At the GGA-PBEsol level, AgPbTeF (P4/nmm) (under 3 GPa) shows a calculated minimum vertical band gap of 1.536 eV.

According to PET-OMat-S (machine-learned potential), Sc₂RhNi (P4/mmm) has a lowest zone-center optical phonon frequency (negative if imaginary) of 124.3 cm⁻¹.

According to r²SCAN, Ca5AsP7 (Cm) has a static relative permittivity of 15.5.

At the PET-OMat-S (machine-learned potential) level, ZrNb2W (P4/mmm) shows an E_form of 0.05 eV/atom.

At the SCAN level, SrAgSn (Imm2) shows a mean density of states in a window of roughly ±0.2 eV centred on E_F of 0.329 states/eV per atom.

According to vdW-DF3-opt2, Sb2Te2SeS (P-1) has a volume of 29.5 Å^3/atom.

According to GFN1-xTB (tight binding), CoSi (Pnma) (-1.2% (001) biaxial strain) (remark: doubtful: it relaxed to a cell whose proportions differ from the given one's by over 8%) has a strain energy E_s of 1.926 meV/atom and a ⟨σ_∥⟩ (tension positive) of -2.398 GPa.

According to r²SCAN+D3(BJ), BiSbTe3 (P2/m) (at 1.5 GPa) has a lowest zone-center optical phonon frequency (negative if imaginary) of 37.69 cm⁻¹.